Q: What does PBEsol ΔSCF on r2SCAN+rVV10 geometries give for a surface Ti atom (bonded to 7 Si, and to O of the adsorbate; 0.1 Å below the adsorbate-free surface's top heavy atom) beside reacted W(CO)6 (split into C6O5W (on Si and Ti) and O (on Si and Ti)) on bare C54-TiSi2(001) (coverage 0.64 per nm²) (remark: its lab check passed, but had no case like this; the thin slab distorts; the surface is metastable, as it has a lower form; other products may be lower)?
A: The ΔEB(Ti 2p3/2) relative to the substrate line is 0.45 eV.

Task: estimate the PBEsol ΔSCF on r2SCAN+rVV10 geometries result for a surface Ti atom (bonded to 4 O, and to 2 F of the adsorbate; 1.6 Å below the adsorbate-free surface's top heavy atom) beside reacted NF3 (split into NO (with O from the slab, with no bond to the surface) and 3 × F (on Ti)) on hydroxylated anatase TiO2(001) surface (4.7 terminal OH/nm²) (coverage 0.78 per nm²) (remark: its lab check passed, but had no case like this; the real surface's full reconstruction is left out; other products may be lower; less sure for a transition metal in a compound).
Answer: ΔEB(Ti 2p3/2) relative to the substrate line 0.16 eV

Q: What does RPBE ΔSCF on r2SCAN+rVV10 geometries give for a surface Ti atom (bonded to 5 N, and to Cl of the adsorbate; 0.1 Å above the adsorbate-free surface's top heavy atom; one of 2 alike) beside reacted SOCl2 (split into OS (on Ti) and 2 × Cl (on Ti)) on bare, unpassivated (100) TiN (coverage 0.86 per nm²) (remark: its lab check passed, but had no case like this; other products may be lower)?
A: The ΔEB(Ti 2p3/2) relative to the substrate line is 0.51 eV.

Q: What does PBEsol ΔSCF on r2SCAN+rVV10 geometries give for a Ti atom (in a molecule with no bond to the surface; bonded to 4 N) of intact adsorbed Ti(NMe2)4 on β-Si3N4(0001) with 6.0 NH2 and 6.0 NH per nm² (coverage 0.67 per nm²) (remark: not checked against measurements; less sure for a transition metal in a compound)?
A: The core-level Ti 2p3/2 binding-energy shift (relative to Ti bonded to 4 N in gaseous Ti(NMe2)4) is -0.61 eV.